Computed values

Formula; Symmetry; Theory; Remark; Formation energy [eV per atom]
Ag1 Cu1 Zr4; I422, No. 97; r²SCAN; -; -0.04
La1 Si1 Zn1; Imma, No. 74; HSE06; doubtful: it includes the strain energy of another functional's geometry; -0.63